DFT results

According to GW (G0W0 from PBE), InAlPSb [Pmm2, #25] (under +3% shear between [010] and [100]) has a calculated smallest direct gap of 0.573 eV.

According to GW (G0W0 from PBEsol), lonsdaleite (C) [P6_3/mmc, #194] (at a pressure of 6 GPa) has a calculated band gap of 4.4 eV. Experimentally, C (diamond, Fd-3m) at ambient pressure has a band gap of 5.5 eV (300 K).

According to r²SCAN, AlAs has a bulk modulus of 76 GPa. Measurements on it find a bulk modulus of 77 GPa (zincblende).

According to GGA-PBEsol, a nanosheet of HfSe2 (constrained to the TiSe2 lattice) has a density of states within about 0.2 eV of the Fermi level of 0.267 states/eV per atom.

At the PBE+D4 level, Ga3AlPAs3 [R3m] (-1% biaxial strain in the (0001) plane) shows a mean electron effective mass of 0.07 m_e.

According to r2SCAN+D3(BJ), SiC [P-6m2] (remark: doubtful: it includes the strain energy of another functional's geometry) has an energy relative to the Cm structure of 1141 meV/atom.

According to PBE+rVV10L, a nanosheet of GeInSbTe4 (constrained to the GeBiSbTe4 lattice) (remark: doubtful) has an ionization energy of 5.3 eV.

At the PW91 level, Sc2InGaO6 [R3, #146] (+1% isotropic strain within the (0001) plane) shows a mean electron effective mass of 0.43 m_e.